DFT results

According to optB88-vdW, tungsten germanide (WGe2) in I4/mmm (+3.6% (001) biaxial strain) has a volume of 17 Å³ per atom.
At the r²SCAN level, B3AlN3As in Pmm2 shows a calculated band gap of 0.0 eV.
According to PBEsol, Hf5Ni3 in P4/mmm has a volume of 17 Å³ per atom.
At the r²SCAN level, SnPtS2Te2 in Imm2 (ε_[010] = +2%, uniaxial) shows a density of states within about 0.4 eV of the Fermi level of 0.192 states/eV per atom, an energy relative to the unstrained cell of 1.611 meV/atom and a uniaxial stress, positive in tension of 0.934 GPa.
According to rev-vdW-DF2, SnZnSeTe in P2_1/m has an energy of formation of -0.4 eV per atom.
At the LDA level, zinc-blende CdTe shows a calculated band gap of 0.6 eV. Experiment gives it a band gap of 1.5 eV (bulk).
At the r²SCAN level, Co4Ni in Immm (+1.6% biaxial strain in the (100) plane) shows a density of states within about 0.2 eV of the Fermi level of 0.884 states/eV per atom, a spin polarisation near the Fermi level of -70.15 % and a largest spin moment on one atom of 1.943 μB.
According to revM06, C6Cl2N4S2 in P2_1/c (under 6 GPa) has a calculated smallest direct gap of 3.266 eV.